Computed values

Within r²SCAN, tetragonal iron(III) tantalate (I-4m2) (-2.4% biaxial strain in the (001) plane) is found to have a net spin moment of 0.0 μB per atom.